When a surface Hf atom (bonded to 4 O and 4 F; 2.4 Å below the adsorbate-free surface's top heavy atom; one of 3 alike) beside intact adsorbed Ta(NMe2)5 on monoclinic HfO2 (-111) surface after fluorination (18.3 × 10¹⁴ F atoms/cm²) (coverage 0.76 per nm²) is calculated with r²SCAN ΔSCF on r²SCAN+rVV10 geometries (remark: its lab check passed, but had no case like this; the surface is metastable, as it has a lower form; a bond of the surface opens; less sure, as electrons probably drifted into a level that the hole pulls down; less sure for a transition metal in a compound), the core-level Hf 4f7/2 binding-energy shift (relative to the substrate's own line) is 0.73 eV and the final-state (screening) part of the Hf 4f7/2 shift (relative to the substrate's own line) is 0.10 eV.
We ran r²SCAN ΔSCF on r²SCAN+rVV10 geometries on a Hf atom (bonded to 3 N and C, and to 2 Ir of the surface) of intact adsorbed HfCp(NMe2)3 on bare Ir(111) (coverage 0.98 per nm²) (remark: not checked against measurements; partly dissociated, with a bond stretched by over 18%; less sure for a transition metal in a compound) and found that its core-level Hf 4f7/2 binding-energy shift (relative to Hf bonded to 3 N and 5 C in gaseous HfCp(NMe2)3, after adding the adsorbate-free surface's work function) is 0.30 eV, its initial-state part of the Hf 4f7/2 shift (relative to Hf bonded to 3 N and 5 C in gaseous HfCp(NMe2)3, after adding the adsorbate-free surface's work function) is 2.68 eV and its final-state (screening) part of the Hf 4f7/2 shift (relative to Hf bonded to 3 N and 5 C in gaseous HfCp(NMe2)3, after adding the adsorbate-free surface's work function) is -2.38 eV.